Calculated properties

AlGa6Sb7 in Imm2, No. 44 / r2SCAN / average electron effective mass: 0.03 mₑ
Li2S4SnSr in I-42m, No. 121, under uniaxial strain of +2.4% in the [100] direction / PBEsol (remark: doubtful) / average electron effective mass: 0.48 mₑ
AlGa6P7 in R3m, No. 160, under uniaxial strain of +3% in the [11-20] direction / PBE (remark: doubtful) / average electron effective mass: 0.33 mₑ
KO6ScTi2 in Amm2, No. 38, using the KScZr2O6 cell parameters / LAK / average electron effective mass: 2.67 mₑ
WMoO6 in P4cc, +0.5% biaxial strain in the (001) plane / LDA (remark: doubtful: the result may have an error that comes from the set-up or the analysis) / average electron effective mass: 0.23 mₑ
ordered ScTa0.5Nb0.5O4 in P2, No. 3, [010], [100] shear strain component = +4.5% / LDA / average electron effective mass: 2.01 mₑ
1T-hafnium disulfide, -3% (0001) biaxial strain / r2SCAN / average electron effective mass: 0.46 mₑ
GaNbO6Pb2 in P4/mmm, No. 123 / PBE (remark: doubtful) / average electron effective mass: 0.40 mₑ